Calculated properties

With PBEsol on r²SCAN geometries, we obtain for N on O's site (1.8 Å into the orthorhombic Hf0.5Zr0.5O2 from the electrode's outer plane that the polarization points away from; nearest its centre are N at 0.0 Å, W at 1.9 Å and Zr at 2.1 Å) in a stack of orthorhombic Hf0.5Zr0.5O2 between W(001) electrodes (remark: atoms' shifts narrowly missed their lab check; one small model of the interface) a defect-induced initial-state W 4f core-level shift for one atom 1.9 Å from the defect center of 0.06 eV, an initial-state Zr 3d BE shift due to the defect for the atom with the lower of 2 distinct values 2.1 Å from its center of -0.12 eV, a defect-induced chemical shift of the zirconium 3d binding energy (initial state, one atom, higher-valued of 2 environments at 2.1 Å from the defect centre) of 0.22 eV, an initial-state O 1s BE shift due to the defect for the atom with the lower of 2 distinct values 2.8 Å from its center of -0.06 eV, a defect-induced chemical shift of the oxygen 1s binding energy (initial state, one atom, higher-valued of 2 environments at 2.8 Å from the defect centre) of 0.29 eV and a defect-induced initial-state O 1s core-level shift for one atom 3.0 Å from the defect center of -0.01 eV.